amorphous InGaZnO4 of low density (5.53 g/cm³), O atom (bonded to 1 In, 1 Ga and 1 Zn; 3.85 Å from the defect) at an O vacancy holding two H (charge +2; as one H on metal and a hydroxyl; the missing O was bonded to 1 In and 2 Ga; nearest metals Ga at 1.7 Å, In at 2.2 Å, Ga at 2.5 Å, Zn at 3.0 Å and Ga at 3.5 Å) / r²SCAN (remark: not checked against measurements; a learned potential made the glass; without the cell's charged background, about 0.2 eV higher per unit of positive charge; with the core hole its sign may differ) / initial-state O 1s core-level binding energy shift relative to the O average in the defect-free film -0.07 eV / initial-state O 1s core-level shift (CLS) from the same atom's binding energy in the pristine structure 0.06 eV
wurtzite AlN with Mg on 16.7% of the cation sites and V on 8.33% of the cation sites, stress-free, one quasi-random Al36Mg8V4N48 cell, single domain / HSE (remark: not checked against measurements) / stiffness matrix element C11 345 GPa / stiffness matrix element C12 133 GPa / stiffness matrix element C13 111 GPa / stiffness matrix element C33 299 GPa / stiffness matrix element C44 104 GPa
cubic Sc$_{2}$O$_{3}$, $\mathrm{Al_{Sc}}$ defect, energetically preferred configuration in each charge state / r²SCAN (remark: the supercell may bias an open shell's anisotropy; not checked against measurements) / lowest of the three principal elastic dipole components, charge +1, Fermi level pinned to the VBM (positive = lattice dilation) -9.1 eV / middle principal elastic dipole moment at charge +1, Fermi level at VBM (sign convention: positive expands the crystal) -7.5 eV / largest principal value of the elastic dipole tensor in charge state +1 with the Fermi level at the VBM (positive for lattice expansion) -4.7 eV
hexagonal ZrPt$_{3}$, r2SCAN-optimized geometry / r2SCAN+SOC + Boltzmann transport with a constant mean free path (remark: not checked against measurements) / three-axis average of the transverse orbital MR at a field-mean free path product of 100 T nm 1.4 % / three-axis average of the transverse orbital MR at a field-mean free path product of 1000 T nm 68 % / orbital Δρ$_{∥}$/ρ$_{0}$ averaged over three axes at Bℓ = 100 T·nm 0.27 % / orbital Δρ$_{∥}$/ρ$_{0}$ averaged over three axes at Bℓ = 1000 T·nm 5.3 %
amorphous SiO2 with 4.1 OH per nm², tetrakis(dimethylamido)zirconium adsorbed on a full inhibitor layer of bis(dimethylamino)dimethylsilane (bound by SiMe2(NMe2)2 + H* → SiC4H12N* + C2H7N; 2.1 per nm²), 1.45 nm² cell / transition-state theory on ωB97M-V//r2SCAN+rVV10 (remark: not checked against measurements; one patch of a glass that a learned potential made; the slab has a lower form; with estimated vibrations) / log10(k$_{des}$/s⁻¹) for molecular desorption at 150 °C 10.6 / log10(k$_{des}$/s⁻¹) for molecular desorption at 250 °C 12.3
amorphous In-Zn oxide (In:Zn = 1:5), O atom (neighbours Zn at 1.95 Å (which has 4 O), Zn at 1.96 Å (4 O), Zn at 1.98 Å (4 O), Zn at 2.04 Å (4 O)), defect-free, quenched sample 1 / r²SCAN (remark: not checked against measurements; a learned potential made the glass) / initial-state O 1s core-level binding energy shift relative to the O average in the defect-free film 0.23 eV
Sc3NiC4 (space group Immm), r2SCAN structure, axes a < b < c / HSE / areal ballistic conductance for transport normal to the (001) plane 0.0923 ×10¹⁵ S/m² / areal ballistic conductance for transport normal to the (100) plane 0.322 ×10¹⁵ S/m² / areal ballistic conductance for transport normal to the (010) plane 0.221 ×10¹⁵ S/m² / areal ballistic conductance for transport normal to the (110) plane 0.284 ×10¹⁵ S/m² / areal ballistic conductance for transport normal to the (101) plane 0.312 ×10¹⁵ S/m² / areal ballistic conductance for transport normal to the (011) plane 0.210 ×10¹⁵ S/m²
amorphous phase of In-Ga-Zn-O with 1:1:2 cation stoichiometry, Ga atom (bonded to 4 O; 3.68 Å from the defect) at interstitial H (charge -1; as a hydroxyl; nearest metals Zn at 2.3 Å, Zn at 2.4 Å, In at 2.5 Å, Zn at 2.8 Å and Zn at 3.1 Å) / r²SCAN (remark: such values missed their lab check; a learned potential made the glass; metals trap two of the electrons, and in HSE06 such forms are almost never as stable as charge +1) / NQCC C_Q for Ga-71 18.4 MHz / asymmetry parameter η of the electric field gradient tensor 0.84
monoclinic (P21/c) ZrO2 with Al on 6.25% of the cation sites and compensating vacancies on 1.56% of the O sites, clamped to the polar phase's (001) plane at +1% biaxial strain, in its own lowest orientation, one quasi-random Zr30Al2O63 cell / HSE06 on r2SCAN+rVV10 geometries (remark: not checked against measurements) / ΔE$_{HOMO}$ relative to the polar Pca2_1 film, aligned at the anions 0.09 eV / E$_{CBM}$ − E$_{CBM}$(polar Pca21 film), aligned at the anions 0.30 eV
interstitial hydrogen just below the molybdenum (110) surface, least strongly bound atom of the H adlayer (10.7 nm⁻², 6 per cell), lowest-energy site at a depth of up to 2.15 Å, other adatoms remaining on the surface / rev-vdW-DF2 (remark: this method missed its lab check on pure metals) / energy relative to the H adatom 1.05 eV
unmodified α-Al$_{2}$O$_{3}$(0001) surface, reaction AlCl3(py)* + 3 H* (on O) → Al vacancy holding 3 H + AlCl3(py)(g) (py = pyridine) at a top Al atom (originally bonded to 3 O), surface unit cell of 1.37 nm² / ωB97M-V//r2SCAN+rVV10 (remark: not checked against measurements; a state may be metastable) / desorption energy of the etching product 2.43 eV
SiF2 adsorbed on Si-terminated tetragonal MoSi2(112) / RPBE//rev-vdW-DF2 (remark: the same calculation in rev-vdW-DF2 missed its lab check on binding energies) / harmonic free energy of adsorption at 10 Pa and 200 °C -0.02 eV / harmonic free energy of adsorption at 10 Pa and 300 °C 0.24 eV / harmonic free energy of adsorption at 10 Pa and 400 °C 0.50 eV
2H-WSe$_{2}$ (space group P63/mmc) with Ta replacing 2% of the W atoms (3.2×10²⁰ cm⁻³), layered bulk, periodic dopants (q = 0), undoped r2SCAN+rVV10 cell, w/o SOC / r2SCAN on r2SCAN+rVV10 geometries (remark: not checked against measurements; the sampled k-points may miss some valleys) / Fermi level position below the valence band maximum 0.176 eV / E$_{C}$ − E$_{F}$ 1.289 eV
amorphous phase of In-Ga-Zn-O with 2:3:1 cation stoichiometry, O atom (bonded to 1 In, 1 Ga and 1 Zn; 3.07 Å from the defect) at interstitial H (charge -1; as H on metal; nearest metals Zn at 1.6 Å, Ga at 2.6 Å, Ga at 2.7 Å, Ga at 3.1 Å and Ga at 3.1 Å) / r²SCAN (remark: not checked against measurements; a learned potential made the glass; usually not the lowest form at this charge; without the cell's charged background, about 0.2 eV higher per unit of positive charge; with the core hole its sign may differ) / initial-state O 1s core-level binding energy shift relative to the O average in the defect-free film -1.09 eV / initial-state O 1s core-level shift (CLS) from the same atom's binding energy in the pristine structure -0.06 eV
hydrogen transfer from N(CH$_{3}$)$_{2}$* to the Sc/Si-terminated ScSi(010) surface (c < a < b axis convention) to give CH$_{3}$NCH$_{2}$* and H* / optB88-vdW//rev-vdW-DF2 (remark: not checked against measurements; the program warned about an electronic state) / reaction energy E$_{rxn}$, non-interacting separate adsorbates 0.25 eV
4H-SiC (space group P6$_{3}$mc, No. 186), $\mathrm{V_{Si}}$–$\mathrm{F_{C}}$ pair, 4H polytype, charge +2, spin 3/2, on the hexagonal site of Si and the quasi-cubic site of C, about Cs symmetry, nucleus: C with 4 Si at 1.88 to 1.89 Å, 2.91 Å from the atom with the most spin, mean of 2 alike / DD-PBE0 on HSE06 geometries (remark: a state with opposed spins is lower; not HSE06's ground state) / isotropic ¹³C hyperfine coupling constant 6.16 MHz / dipolar part of the ¹³C hyperfine interaction, (A∥ − A$_{iso}$)/2 1.62 MHz / local spin population from Voronoi analysis 0.044 electrons